* an O vacancy with added Cl near the interface of SiO2 on Si(001) (model 2), 0.8 Å into the Si from interface 1: r²SCAN (remark: one site in one model; the passivant doesn't stay bonded at the defect; not checked against measurements) E$_{bind}$ (isolated Cl atom reference, E$_F$ = E$_{CBM}$(Si), > 0 if bound) 2.28 eV